First-principles data

1. In$_3$Ga$_2$Al$_3$As$_8$ (Cm), neutral aluminum vacancy (V$_\text{Al}$) (site 3 of 3), 48-atom cell, μ$_i$ = μ$_i$(pure element): PET-OMAD-S (machine-learned potential) (remark: doubtful) defect formation energy 2.7 eV
2. Pt (Fm-3m), Bi substituting for Pt, 1 in 27: SevenNet-0 (machine-learned potential) substitution energy 0.1 eV
3. Fe$_2$Zr$_3$Si$_4$, (010) film, around 8 Å in thickness, indices relative to the ordered structure's axes: HSE calculated band gap 0.0 eV
4. YHfN$_2$ (R$\bar{3}$m), (11$\bar{2}$0)-oriented surface, 8.2 Å thick film: r2SCAN+SOC density of states within about 0.2 eV of the Fermi level 0.437 states/eV per atom
5. CaLaCuTe$_3$ (P2$_1$/m): r2SCAN+rVV10 volume 31 Å³/atom
6. SrLaCo (Cmcm): PET-OMat-S (machine-learned potential) energy of formation 0.0 eV/atom
7. Sn$_5$Ge$_3$Si$_4$ (Pm), neutral antisite silicon on the tin sublattice (Si$_\text{Sn}$) (site 5 of 5), 24-atom cell, μ$_i$ = μ$_i$(pure element): MS0 (remark: doubtful: it includes the strain energy of another functional's geometry) defect formation energy 0.1 eV
8. Ti$_4$MoIr$_5$ (P4/mmm), (110)-oriented surface, 8.1 Å thick film: N12 work function 4.0 eV
9. Nb$_5$Pd$_4$Au (P4/mmm): PET-OMAD-S (machine-learned potential) bulk modulus 185 GPa
10. Ca$_2$ZnNSb (P4/mmm): sX-LDA density of states within about 0.4 eV of the Fermi level 0.087 states/eV per atom
11. NaLi$_2$Nb$_3$Rh$_3$In$_3$ (Imm2): HSE (remark: doubtful) mean electron mass 0.29 m_e
12. Nb2Mo2WAl (Cm): GGA-PBEsol density of states within about 0.4 eV of the Fermi level 0.831 states/eV per atom, energy of mixing from Mo4WAl and Nb4WAl in the C2/m structure -1.884 meV/atom
13. MgFeF$_4$ (C2/c), (001)-oriented surface, 3.6 Å thick film: PBEsol+DMFT calculated band gap 5.3 eV
14. spinel LiAl$_5$O$_8$, neutral oxygen interstitial (O$_\text{i}$), 56 atoms per supercell: PBE0-1/3 calculated widest gap near the Fermi level 8.490 eV, calculated gap between filled and empty levels 8.490 eV
15. Zn6S5Se (P31m), (10-10) surface, 5.7 Å film: GAM electron affinity 3.3 eV
16. Sc$_4$GaAlN$_2$ (P$\bar{6}$m2), (11$\bar{2}$0)-oriented surface, 6.4 Å thick film: LDA work function 3.0 eV
17. Tl$_2$O$_2$ClBr (Pmm2): SevenNet-0+D3(BJ) (machine-learned potential) shear modulus (Hill average) 7.85 GPa, Young's modulus (Hill average) 21.27 GPa, Poisson's ratio (Hill average) 0.356
18. Ta$_2$W$_3$Mo$_4$ (P$\bar{3}$m1), (11$\bar{2}$0)-oriented surface, 8.9 Å thick film: r²SCAN work function 4.6 eV
19. Cs4Sn2Br3ClI4 (C2/m): GGA-PBEsol mean electron mass 0.18 m_e
20. NdOBr (P4/nmm): rev-vdW-DF2 largest spin moment on one atom 2.864 μB
21. RhPdBi$_4$ (P4/mmm), (101)-oriented surface, 15.4 Å thick film: r2SCAN+SOC density of states within about 0.2 eV of the Fermi level 0.560 states/eV per atom
22. V$_8$AlGe$_2$ (C2/m), (100)-oriented surface, 10.8 Å thick film: r²SCAN density of states within about 0.2 eV of the Fermi level 0.760 states/eV per atom
23. YScAgCu, (110) film, ~10 Å thick, outermost Y replaced by Lu: GGA-PBEsol work function 3.5 eV
24. Sc3GaN4 (C2/m), (010) surface, 6.2 Å film: r2SCAN+rVV10+SOC calculated band gap 1.8 eV
25. AlBNP (P3m1), (11$\bar{2}$0)-oriented surface, 7.9 Å thick film: HSE calculated smallest direct gap 2.597 eV
26. Cu$_2$AlTeSe$_2$ (Cm), tellurium-site chlorine (Cl$_\text{Te}$), substituted fraction x = 1/6: r2SCAN+rVV10 density of states within about 0.4 eV of the Fermi level 0.486 states/eV per atom
27. Sb$_6$S$_2$Te$_7$ (C2/m), (100)-oriented surface, 8.3 Å thick film: GGA-PBEsol ionization energy 4.8 eV
28. MgZn3O4 (C2/m), (001) surface, 11.1 Å film: r²SCAN surface energy 0.8 J/m2
29. Sc3AgIn2 (P-3m1): r²SCAN calculated band gap 0.0 eV
30. WMoRh$_2$ (Pmm2), neutral molybdenum vacancy (V$_\text{Mo}$), 32-atom cell, μ$_i$ = μ$_i$(pure element): r²SCAN defect formation energy 2.7 eV
31. YRu$_2$CP (Cmcm), (100)-oriented surface, 5.6 Å thick film: r2SCAN+SOC (remark: doubtful: it includes the strain energy of another functional's geometry) surface energy 2.2 J/m2
32. RuB (P63/mmc), (10-10) surface, 7.4 Å film: SG4 work function 5.0 eV